Computed values

compound	case	functional	remark	result
gaseous methanethiol (MeSH)	S atom (bonded to H and C), isolated molecular species	all-electron r2SCAN ΔSCF on r2SCAN+rVV10 geometries	-	S 2p3/2 chemical shift referenced to the sulfur atom bonded to 2 H in the free H2S molecule -0.74 eV
bare (100) face of diamond, reconstructed 2×1 with symmetric dimers	S atom (in C2H5S; bonded to C, and to C of the surface) of reacted EtSH (split into C2H5S (on C) and H (on C)), 0.99 nm⁻² coverage	r2SCAN ΔSCF on r2SCAN+rVV10 geometries	not checked against measurements; other products may be lower	S 2p3/2 core-level shift (CLS) referenced to S bonded to H and C in gas-phase C2H5SH -1.07 eV; initial-state part of the S 2p3/2 shift (relative to S bonded to H and C in gaseous EtSH) 1.09 eV; final-state (screening) part of the S 2p3/2 shift (relative to S bonded to H and C in gaseous EtSH) -2.16 eV
bare β-Si3N4 (10-10) surface	S atom (bonded to H and C, and to Si of the surface) of intact adsorbed EtSH, 0.76 nm⁻² coverage	HSE06 ΔSCF on r2SCAN+rVV10 geometries	not checked against measurements	S 2p3/2 core-level shift (CLS) referenced to S bonded to H and C in gas-phase C2H5SH 2.11 eV
TiN(111) slab capped by a complete layer of NH in place of the next N plane	S atom (in CH3O3S, which has no bond to the surface; bonded to 3 O and C) of reacted MeSO3H (split into CH3O3S (with no bond to the surface) and H (on N)), 1.08 nm⁻² coverage	PBEsol ΔSCF on r2SCAN+rVV10 geometries	not checked against measurements; an idealized termination; other products may be lower; the hole is probably overscreened in this small cell	core-level S 2p3/2 binding-energy shift (relative to S bonded to 3 O and C in gaseous MeSO3H, after adding the adsorbate-free surface's work function) -4.38 eV
hydroxyl-terminated wurtzite ZnO(0001) with bridging OH at a surface density of 5.6 nm⁻²	S atom (bonded to H and C, and to Zn of the surface; donating an H bond to O) of intact adsorbed EtSH, 0.92 nm⁻² coverage	PBEsol ΔSCF on r2SCAN+rVV10 geometries	not checked against measurements; the slab has an unscreened polarization field; at best metastable, as a reacted form is lower; a bond of the surface opens	S 2p3/2 core-level shift (CLS) referenced to S bonded to H and C in gas-phase C2H5SH -1.94 eV